orthorhombic Al2B5N4As3 (space group Imm2) | PET-OMAD-S (machine-learned potential) | formation enthalpy: -0.3 eV per atom
Hg2Cd3S3Se2 (space group Imm2) | DFT-PBEsol | formation enthalpy: -0.4 eV per atom
Cs2InH5 (space group P4/mmm) | PET-OMAD-S (machine-learned potential) | formation enthalpy: -0.1 eV per atom
tetragonal Ni2YP2 (space group P4/nmm) | DFT-HSE06 (remark: doubtful: it includes the strain energy of another functional's geometry) | formation enthalpy: -1.1 eV per atom
trigonal Al3B3Sb4As2 (space group P3m1) | AM05+SOC (remark: doubtful: it includes the strain energy of another functional's geometry) | formation enthalpy: 0.3 eV per atom
tetragonal Al2Pt4MnNb (space group P4/mmm) | DFT-HSE06 (remark: not the ground state; doubtful: it includes the strain energy of another functional's geometry) | formation enthalpy: -0.9 eV per atom
orthorhombic ordered Hf0.5Zr0.5TiAs (space group Cmcm) | AM05 (remark: doubtful: it includes the strain energy of another functional's geometry) | formation enthalpy: -1.0 eV per atom
ZnGeSb (space group P-3m1) | DFT-PBEsol | formation enthalpy: 0.1 eV per atom
cubic OF2 (space group Fm-3m) | DFT (LDA) (remark: doubtful: it includes the strain energy of another functional's geometry) | formation enthalpy: 1.1 eV per atom
tetragonal Hf4MgN5 (space group I4/m) | MS0 (remark: doubtful: it includes the strain energy of another functional's geometry) | formation enthalpy: -1.7 eV per atom
monoclinic VHf5C6 (space group C2/m) | DFT-PBEsol | formation enthalpy: -0.9 eV per atom
tetragonal InTa8 (space group I4/mmm) | MACE-MPA-0 (machine-learned potential) | formation enthalpy: 0.0 eV per atom
cubic AlPtCuTi (space group F-43m) | r²SCAN+rVV10 | formation enthalpy: -0.8 eV per atom
monoclinic CoPS3 (space group C2/m) | r²SCAN+rVV10 | formation enthalpy: -0.4 eV per atom
perovskite GaYO3 (space group Pnma) | MACE-MPA-0+D3(BJ) (machine-learned potential) | formation enthalpy: -3.0 eV per atom
Mg6RhPt5 (space group Cmmm) | PET-MAD-S 1.6 (machine-learned potential) | formation enthalpy: -0.9 eV per atom